Crystal & Space group & System & Theory & Remark & Result \\
\hline
Ir2 Ru1 W1 & #123 & - & DFT-PBEsol & - & lowest zone-centre optic mode frequency (negative when imaginary) 92.57 1/cm; 300 K lattice-scattering resistivity in the basal plane 11.42 μΩ cm; 300 K lattice-scattering resistivity along c 9.736 μΩ cm; electron-phonon coupling strength λ 0.314; electronic mean free path ℓ at 300 K 11.58 nm \\
ordered Cs1.5Rb0.5LiP & #6 & [100] axis strained uniaxially by +3% & DFT (r2SCAN) & - & lowest zone-centre optic mode frequency (negative when imaginary) 36.98 1/cm; mean high-frequency relative permittivity 5.450; n∞ (orientational average) 2.335 \\
disilver trioxide & #43 & [001] axis strained uniaxially by +3% & DFT (r2SCAN) & - & lowest zone-centre optic mode frequency (negative when imaginary) 108.5 1/cm \\
iron disilicide & #225 & biaxial ε∥ = +1.2%, (001) plane & DFT-PBEsol & - & lowest zone-centre optic mode frequency (negative when imaginary) 299.9 1/cm \\
chromium gallium carbide & #160 & - & DFT-PBEsol & - & lowest zone-centre optic mode frequency (negative when imaginary) 125.1 1/cm \\
ordered Hg0.5Cd0.5S0.5Te0.5 & #156 & - & DFT-PBEsol & - & lowest zone-centre optic mode frequency (negative when imaginary) 24.11 1/cm \\
lead sesquioxide & #14 & at 16 gigapascals & DFT (r2SCAN) & - & lowest zone-centre optic mode frequency (negative when imaginary) 49.35 1/cm; mean high-frequency relative permittivity 6.868; n∞ (orientational average) 2.621 \\
Cd3Mg3S2Se4 & P3m1 & - & DFT-PBEsol & - & lowest zone-centre optic mode frequency (negative when imaginary) 23.62 1/cm \\
Al2 As3 In1 & #44 & at 4 gigapascals & DFT-PBEsol & - & lowest zone-centre optic mode frequency (negative when imaginary) 59.36 1/cm; orientation-averaged phonon thermal conductivity at 300 K 17.75 W/(m·K); direction-averaged lattice contribution to the thermal conductivity at 300 K with every element isotopically pure 17.77 W/(m·K) \\
Ga3Al3P2Sb4 & P3m1 & - & DFT (r2SCAN) & - & lowest zone-centre optic mode frequency (negative when imaginary) 34.52 1/cm \\
BaSrPCl & R3m & - & DFT (r2SCAN) & - & lowest zone-centre optic mode frequency (negative when imaginary) 86.29 1/cm; orientation-averaged phonon thermal conductivity at 300 K 1.677 W/(m·K); phonon thermal conductivity perpendicular to the c-axis at 300 K 2.062 W/(m·K); κL,c(300 K) 0.906 W/(m·K); direction-averaged lattice contribution to the thermal conductivity at 300 K with every element isotopically pure 1.685 W/(m·K) \\
B1 In1 N2 & #115 & - & SevenNet-l3i5+D3(BJ) (machine-learned potential) & - & lowest zone-centre optic mode frequency (negative when imaginary) 234.3 1/cm \\
Cd3 Hg3 S4 Se2 & #156 & - & PET-OMAD-S+D3(BJ) (machine-learned potential) & - & lowest zone-centre optic mode frequency (negative when imaginary) 15.93 1/cm \\
ordered Cs1.5Rb0.5Te & #115 & +1.5% (001) biaxial strain, out-of-plane dimension fixed & r2SCAN+D3(BJ) & - & lowest zone-centre optic mode frequency (negative when imaginary) 36.97 1/cm; mean high-frequency relative permittivity 3.268; n∞ (orientational average) 1.808; birefringence n∥ − n⊥ relative to the optic axis -0.003 \\
ordered Sn0.125Ge0.25Si0.625 & #25 & -3.6% (100) biaxial strain, out-of-plane dimension fixed & DFT-PBEsol & - & lowest zone-centre optic mode frequency (negative when imaginary) 56.46 1/cm \\
ordered AlSb0.25P0.75 & #4 & using the Al4SbAs3 cell parameters & hybrid DFT (HSE06) & - & lowest zone-centre optic mode frequency (negative when imaginary) 86.16 1/cm \\
ordered Na0.5Li0.5KS & #5 & - & PET-OMAD-S (machine-learned potential) & - & lowest zone-centre optic mode frequency (negative when imaginary) 57.63 1/cm \\
CoSb2-type iridium pernitride & - & [100] axis strained uniaxially by -0.75% & hybrid DFT (HSE06) & - & lowest zone-centre optic mode frequency (negative when imaginary) 184.7 1/cm \\
Ni1 Pd5 & #123 & - & hybrid DFT (HSE06) & doubtful & lowest zone-centre optic mode frequency (negative when imaginary) -152.8 1/cm \\
Au1 Mo1 Zr2 & #123 & [100]–[001] shear strain: +0.75% & hybrid DFT (HSE06) & - & lowest zone-centre optic mode frequency (negative when imaginary) 92.52 1/cm \\
Pb2SiGe3 & Cm & - & DFT-PBEsol & metallic, and in good metals electrons carry most of the heat; the lattice part leaves out scattering by electrons, so may be too high & lowest zone-centre optic mode frequency (negative when imaginary) 36.80 1/cm; orientation-averaged phonon thermal conductivity at 300 K 7.145 W/(m·K); direction-averaged lattice contribution to the thermal conductivity at 300 K with every element isotopically pure 7.255 W/(m·K) \\
Au4Se4Br3F & P1 & - & DFT (r2SCAN) & - & lowest zone-centre optic mode frequency (negative when imaginary) 18.89 1/cm \\
ZrTaSi2 & P21/m & - & DFT-PBEsol & - & lowest zone-centre optic mode frequency (negative when imaginary) 99.11 1/cm; electron-phonon coupling strength λ 0.503; electronic mean free path ℓ at 300 K 4.987 nm \\
BeHgGeS4 & I-4 & on the lattice of BeHgGeSe4 & SevenNet-0 (machine-learned potential) & - & lowest zone-centre optic mode frequency (negative when imaginary) 44.97 1/cm \\